formula  space group  case  functional  specific surface energy [J m-2]
LaAuSi  P6_3/mmc, no. 194  (0001)-oriented surface  DFT (PBE)  1.16
ThNi3Al2  Cmmm, no. 65  (110)-oriented surface, non-spin-polarized  r²SCAN+rVV10  1.85
YPdGe2  Immm, no. 71  (001)-oriented surface  DFT (r2SCAN)  1.09
Hf2ReAl  Fm-3m, no. 225  (331)-oriented surface  r²SCAN+rVV10  2.42
CaCl2-type PtO2  -  (100)-oriented surface  DFT (r2SCAN)  1.99
Ba3Rh7B6  F222, no. 22  (111)-oriented surface, another cut of the same face  DFT (r2SCAN)  1.08
LaS  P6_3/mmc, no. 194  (10-11)-oriented surface  DFT (r2SCAN)  0.85
ScBeAlC2  P2/m, no. 10  (001)-oriented surface  DFT (r2SCAN)  1.68
RaBeSe2  C2/c, no. 15  (111)-oriented surface  r²SCAN+rVV10  0.43
LiPt2Al  Fm-3m, no. 225  (331)-oriented surface  DFT (PBE)  1.39
Tl2AlSe2Br  Cccm, no. 66  (100)-oriented surface  r²SCAN+rVV10  0.33
Lu5In3  P6_3/mcm, no. 193  (0001)-oriented surface, another cut of the same face  DFT (PBE)  1.02